Calculations on HfZr2NiIr2Al3 (Amm2, no. 38) with r2SCAN meta-GGA (remark: metallic, and in good metals electrons carry most of the heat) yield a bulk/shear modulus ratio of 2.45, a longitudinal sound velocity vL of 5.18 km s⁻¹, a transverse elastic wave velocity vt of 2.66 km s⁻¹, a Debye velocity of 2.98 km s⁻¹, a Debye temperature TD of 347 K and a minimum lattice thermal conductivity κ_min of 0.89 W/(m·K).